Calculated properties

We ran RPBE//rev-vdW-DF2 on IrAl (211) (space group Pm-3m) (remark: not checked against measurements) and found that its surface energy is 2.0 J/m2.
When interstitial H in a non-crystalline In-Ga-Zn mixed oxide (In:Ga:Zn = 3:1:1 by moles of metal) (168-atom model no. 5, EF = E_CBM, chemical potential from ½H2) is calculated with HSE06 (relaxed in HSE06) (remark: a learned potential made the glass; the activation energy is too high, to judge by measurements), the formation plus migration energy for long-range diffusion, from the lowest-energy site, charge state +1 is 0.20 eV.
We ran scalar-relativistic r2SCAN on a pair of neutral C and Ga atoms in vacuum (lowest-energy electronic solution found, interaction potential in units of the bare nucleus–nucleus Coulomb energy) (remark: not checked against measurements) and found that its φ(r = 0.4 Å) is 0.114, its φ(r = 0.45 Å) is 0.0912, its φ(r = 0.5 Å) is 0.0725, its φ(r = 0.6 Å) is 0.0470, its φ(r = 0.7 Å) is 0.0317 and its φ(r = 0.8 Å) is 0.0220.
We ran RPBE on r2SCAN+rVV10 geometries on one Cu adatom on freestanding perfect h-BN monolayer with the in-plane lattice expanded by 2% biaxially (remark: the same calculation in r2SCAN+rVV10 missed its lab check) and found that its maximum binding energy over all sites, relative to the free atom (positive = bound) is -0.08 eV and its ETS − E_free atom for penetration through the sheet is 6.40 eV.
We ran PBEsol + Boltzmann transport on CrB-type VB (remark: the same calculation in r2SCAN missed its lab check) and found that its electron-phonon resistivity at 373 K along [100] is 16.5 μΩ cm, its phonon-limited electrical resistivity along b at 373 K is 11.0 μΩ cm, its electrical resistivity due to phonon scattering at 373 K, current along c is 11.2 μΩ cm and its direction-averaged phonon-limited resistivity at 373 K is 12.4 μΩ cm.
We ran a collision-limit estimate on ωB97M-V//PBE0-D3(BJ) on the gas-phase reaction Mo(CO)5(NMe3) → Mo(CO)4(NMe3) + CO (remark: not checked against measurements) and found that its log10 of the upper limit to the high-pressure-limit rate constant (s⁻¹) at 200 °C is 2.5, its log10 of the upper limit to the high-pressure-limit rate constant (s⁻¹) at 300 °C is 5.1 and its log10 of the upper limit to the high-pressure-limit rate constant (s⁻¹) at 400 °C is 7.0.
When CHCH(C)O/Rh(211) is calculated with rev-vdW-DF2, the Bader charge on the adsorbate (net) is -0.83 e, the ΔΦ upon adsorption (1 adsorbate per 1.07 nm²) is -0.01 eV and the highest-frequency harmonic mode of the adsorbate is 2916 cm⁻¹.
We ran r2SCAN+rVV10 on a free-standing (100) film of 8 cation layers cut from polar orthorhombic (Pca21) HfO2 (polar axis c, with 2 × (O replaced by 2 F) on each face per 25 Å² cell) (remark: not checked against measurements; the k-mesh can miss a band edge) and found that its electron affinity from the bulk CBM, averaged over both surfaces is 4.47 eV.
When attack by HF2⁻(aq) on the SiON model cluster Si(OSiH3)2(NH2)-OSiH3 with rupture of the Si–O bond (3 additional explicit H₂O, etchant at 1 mol L⁻¹, alternative pathway (associative) rather than the lowest found) is calculated with LC-ωPBE-D3(BJ)/SMD//B3LYP-D4 (remark: this method missed its lab check), the effective activation Gibbs energy at 25 °C (maximum rise above the lowest preceding minimum, reactants included) is 73.4 kJ mol⁻¹.
We ran harmonic transition-state theory on r2SCAN+rVV10//rev-vdW-DF2 on BHN(CH3)2(ads) → BN(CH3)2(ads) + H(ads) on the Mo(110) surface (remark: the same calculation in rev-vdW-DF2 missed its lab check on barriers) and found that its log10 of the forward rate coefficient in s⁻¹ at 200 °C is 10.7, its log10 of the forward rate coefficient in s⁻¹ at 300 °C is 11.1, its log10 of the forward rate coefficient in s⁻¹ at 400 °C is 11.5 and its log10 of the reverse rate coefficient in s⁻¹ per surface site at 300 °C, for unit coverages of the reacting species is 9.8.
We ran RPBE//r2SCAN+rVV10 on an inhibitor layer of benzaldehyde (bound by benzaldehyde → C7H5O* + ½ H2) on W(110) (clean surface) (simulation cell cross-section 1.48 nm²) (remark: r2SCAN+rVV10 missed its lab check on layers' densities and losses) and found that its reaction energy per additional molecule on increasing the coverage from 0 to 0.7 nm⁻² is -1.61 eV, its reaction energy per additional molecule on increasing the coverage from 0.7 to 1.3 nm⁻² is -1.65 eV, its reaction energy per additional molecule on increasing the coverage from 1.3 to 2 nm⁻² is -0.72 eV and its reaction energy per additional molecule on increasing the coverage from 2 to 2.7 nm⁻² is 0.47 eV.
We ran harmonic transition-state theory on RPBE//rev-vdW-DF2 on the reaction Ti(Cp)* + H* → Ti* + CpH* on N/Ti-terminated TiN(100) (remark: a lower minimum lies just before the saddle) and found that its log10 of the forward rate constant in s⁻¹ at 200 °C, per site at unit coverages is -15.6, its log10 of the forward rate constant in s⁻¹ at 300 °C, per site at unit coverages is -10.7 and its log10 of the forward rate constant in s⁻¹ at 400 °C, per site at unit coverages is -7.2.
When a full inhibitor layer of 2,2,6,6-tetramethyl-3,5-heptanedione (enol) (bound by Hthd → C11H19O2* + ½ H2) on Ru(0001) (clean surface) (A = 1.57 nm², θ = 1.9 molecules nm⁻²) is calculated with r2SCAN+rVV10, the widest pinhole diameter upon removal of the most weakly adsorbed molecule is 4.9 angstrom, the van der Waals surface coverage is 0.95, the diameter of the largest gap in the layer is 2.0 angstrom and the average elevation of the molecules' outermost atoms above the surface is 5.8 angstrom.
When the aqueous conversion of [Cu(C6H6O7)(H2O)3] (octahedral, doublet, ligand bound by 1 alcohol OH and 2 carboxyl O, protonated at carboxyl O and coordinated alcohol O) to [Cu(C6H6O7)(H2O)2] (square pyramidal, doublet, ligand bound by 1 alcohol O and 2 carboxyl O, protonated at carboxyl O ×2) (balanced by liquid water; ligand, in any protonation state: citrate) is calculated with ωB97M-V/SMD//B3LYP-D4 with no outer waters (remark: not checked against measurements), the standard Gibbs energy difference (products − reactants) at 25 °C is 6.6 kJ mol⁻¹.
When the Sn_W-V_Se defect pair in a free-standing 2H-WSe2 monolayer is calculated with r2SCAN+rVV10+SOC (remark: such values missed their lab check), the (-/2-) level relative to the valence band maximum is 1.53 eV, the (-/2-) level's depth below the conduction band minimum is -0.12 eV and the defect level ε(-1/-2) with respect to the vacuum level is -3.56 eV.
We ran r2SCAN+rVV10 on the reaction Si-H + H2O → Si-OH + H2 of one molecule with one Si-H bond in amorphous Si44N62H26 (a model of SiN:H at 20 at.% H concentration) (at one 1.48 Å bond picked for a low transition state, with the attacked Si bonded to 1 H and 3 N, and the leaving H to 1 Si, with the molecule beside it, before it reacts) (remark: the glass is a bond-switching model) and found that its atoms-in-molecules (AIM) charge on the Si undergoing attack is 3.00 e, its Bader charge q(H) of the leaving atom is -0.68 e, its Bader charge q of the O from the incoming molecule is -1.28 e and its atoms-in-molecules (AIM) net charge of the transferred hydrogen is 0.64 e.
We ran HISS on W on Ga's site with added H near the interface of amorphous HfO2 on amorphous InGa3Zn2O8 (5.8 Å into the amorphous InGa3Zn2O8 from interface 1) (remark: one site in one model; includes a wider rearrangement of the stack; not checked against measurements) and found that its reaction energy for defect passivation using H2 molecules as source or sink of atoms, Fermi level at the middle of the amorphous InGa3Zn2O8 band gap (exothermic negative) is -1.78 eV.
When (Al_Ga + F) near the a-SiO2/a-InGaZnO4 interface (model 2) (at a depth of 6.4 Å in amorphous InGaZnO4 from interface 1) is calculated with TASK (remark: one site in one model; a metastable level in HSE06; the glass itself may hold the carrier; the passivant doesn't stay bonded at the defect; the same calculation in HSE06 missed its lab check), the E(0/-1) − EV, with EV of amorphous InGaZnO4 is 0.01 eV.
When gaseous ReF4 (name: rhenium tetrafluoride) is calculated with ωB97X-D3(BJ), the net Hirshfeld charge on the Re atom is 0.82 e, the Hirshfeld atomic charge of each F is -0.20 e, the Hirshfeld atomic spin population of rhenium is 2.58 and the Hirshfeld spin population on each F atom is 0.10.
When CH3CH2CH3(ads) → CH3CH2CH2(ads) + H(ads) on the Cu(111) surface is calculated with harmonic transition-state theory on r2SCAN+rVV10//rev-vdW-DF2 (remark: the same calculation in rev-vdW-DF2 missed its lab check on barriers), the log10 of the forward rate coefficient in s⁻¹ at 200 °C is -1.7, the log10 of the forward rate coefficient in s⁻¹ at 300 °C is 0.6, the log10 of the forward rate coefficient in s⁻¹ at 400 °C is 2.3, the log10 of the reverse rate coefficient in s⁻¹ per surface site at 300 °C, for unit coverages of the reacting species is 6.8 and the log10 γ at 300 °C, γ = reaction probability per gas-surface collision is -11.0.
We ran ωB97M-V/SMD//B3LYP-D4 on the first saddle point along the Si–O bond-breaking path for Si(OSiH3)2(OH)-OH (SiO2 cluster model) + F⁻ in water (3 further explicit waters, etchant at 1 mol/L, associative path; at this point: Si-F forms) and found that its Wiberg bond order (WBO) of the silicon–oxygen bond to the leaving group is 0.74, its charge of the central Si in Knizia's intrinsic atomic orbital scheme is 1.89 e, its leaving O atom charge (IAO) is -0.92 e and its Wiberg bond order (WBO) of the forming silicon–fluorine bond is 0.24.
When a native indium interstitial (In_i) in InGaZnO4 (space group P2/m) (Ga and Zn ordered in rows, charge +3, on the In site with 6 O at 2.17 to 2.23 Å, atom: In with 5 O at 2.03 to 2.20 Å and 1 Zn at 2.90 Å, part of the defect) is calculated with PBEsol ΔSCF on r2SCAN geometries (remark: such values missed their lab check, which had only other elements), the In 3d core-level shift with respect to the site-averaged pristine bulk value is 1.27 eV.
We ran HSE06 on YMgGa (space group P-62m) (geometry optimized at the r²SCAN level) and found that its ballistic-limit conductance per cross-sectional area, current crossing the (0001) plane is 0.101 ×10¹⁵ S/m², its ballistic-limit conductance per cross-sectional area, current crossing the (10-10) plane is 0.0485 ×10¹⁵ S/m², its ballistic-limit conductance per cross-sectional area, current crossing the (11-20) plane is 0.0474 ×10¹⁵ S/m² and its ballistic-limit conductance per cross-sectional area, current crossing the (10-11) plane is 0.0888 ×10¹⁵ S/m².
We ran B2GP-PLYP-D3(BJ)//ωB97X-D3(BJ) on the gas-phase dissociative ionization e⁻ + SnHI → SnH + I⁺ + 2 e⁻ (remark: not checked against measurements) and found that its thermodynamic energy threshold E_thr at 0 K is 13.02 eV.